DFT results

1. wurtzite ZnO in P63mc, Mn on Zn's site, charge 0, spin 5/2, about C3v symmetry, nucleus: Zn with 4 O at 1.97 to 1.98 Å, 3.23 Å from the atom with the most spin, mean of 9 alike: PBEsol on HSE06 geometries (remark: the isotropic part lacks core polarization) isotropic ⁶⁷Zn hyperfine coupling a 1.46 MHz, axial ⁶⁷Zn hyperfine coupling b (A∥ = a + 2b) 0.14 MHz